Simulation summary

1. BaAuAgGe2 (space group I-4m2, #119), neutral germanium monovacancy (V_Ge), 25-atom cell: DFT (PBEsol) near-Fermi-level density of states (DOS, window half-width ≈ 0.4 eV) 0.381 states/eV per atom
2. Sc5Ge3 (space group P63/mcm), W substituting for Sc (8-fold site), 1 in 20: r2SCAN meta-GGA near-Fermi-level density of states (DOS, window half-width ≈ 0.4 eV) 0.587 states/eV per atom
3. ScZrPd6 (space group P4/mmm, #123), neutral zirconium monovacancy (V_Zr), 32-atom cell: DFT (PBEsol) (remark: doubtful) near-Fermi-level density of states (DOS, window half-width ≈ 0.4 eV) 0.730 states/eV per atom
4. HfTaNb6 (space group Amm2), Mn substituting for Ta, 25% Mn: MS-B86bl near-Fermi-level density of states (DOS, window half-width ≈ 0.4 eV) 1.308 states/eV per atom
5. Ta5Nb3C4 (space group Cm, #8), neutral carbon monovacancy (V_C) (next to 3 Nb and 3 Ta), 36-atom cell: HSE06 hybrid DFT near-Fermi-level density of states (DOS, window half-width ≈ 0.4 eV) 0.288 states/eV per atom
6. Ni31Si12 (space group P321), neutral Si vacancy (site 5 of 5), 43-atom cell: LAK near-Fermi-level density of states (DOS, window half-width ≈ 0.4 eV) 0.726 states/eV per atom
7. cubic titanium trialuminide, vanadium substituting for titanium, 1 in 8: HISS near-Fermi-level density of states (DOS, window half-width ≈ 0.4 eV) 0.419 states/eV per atom
8. MgNi6In5 (space group C2/m, #12): EV93 near-Fermi-level density of states (DOS, window half-width ≈ 0.4 eV) 0.546 states/eV per atom
9. MgAg2Cu (space group I-4m2, #119): OFR2 near-Fermi-level density of states (DOS, window half-width ≈ 0.4 eV) 0.294 states/eV per atom
10. Ru3PtGa4 (space group R-3m, #166), neutral platinum monovacancy (V_Pt), 32-atom cell: OFR2 near-Fermi-level density of states (DOS, window half-width ≈ 0.4 eV) 0.436 states/eV per atom
11. CaV3Sb4 (space group Fmmm, #69): optPBE-vdW near-Fermi-level density of states (DOS, window half-width ≈ 0.4 eV) 0.817 states/eV per atom
12. TaWV2S8 (space group P-6m2, #187), nitrogen substituting for sulfur (N_S) (site 4 of 4), 1 in 24: HSE06+D3(BJ) (remark: doubtful: the run may have ended in a false, metastable or unconverged electronic or spin state) near-Fermi-level density of states (DOS, window half-width ≈ 0.4 eV) 0.177 states/eV per atom, spin polarization near E_F 0.34 %, cell spin magnetic moment 6.367 μB
13. La7Bi3N2 (space group I4/mmm, #139), neutral bismuth-on-lanthanum antisite (Bi_La) (site 1 of 3), 24-atom cell: r2SCAN meta-GGA near-Fermi-level density of states (DOS, window half-width ≈ 0.4 eV) 0.683 states/eV per atom
14. Ba2PtInO6 (space group Fm-3m), neutral B interstitial, 30-atom cell: r2SCAN-L near-Fermi-level density of states (DOS, window half-width ≈ 0.4 eV) 0.073 states/eV per atom
15. HfMoN (space group P4/nmm, #129), zirconium substituting for hafnium (Zr_Hf), 25% Zr: vdW-DF-cx near-Fermi-level density of states (DOS, window half-width ≈ 0.4 eV) 0.414 states/eV per atom
16. LaRu2Ga3 (space group P6/mmm, #191): r2SCAN meta-GGA near-Fermi-level density of states (DOS, window half-width ≈ 0.4 eV) 0.749 states/eV per atom